With r2SCAN+rVV10 shifted to the HSE06 gap, we obtain for C10H12Cl2CuN4O2 (P-1) an E_onset (direct absorption, α = 1/μm) of 3.35 eV, a calculated absorption edge offset above Eg of 0.03 eV, an E_onset (direct absorption, α = 10/μm) of 4.89 eV, an absorption coefficient at 589 nm from direct transitions of 0.00 per μm and an ideal solar cell efficiency η (thickness L = 0.5 μm, direct absorption) of 0.7 %.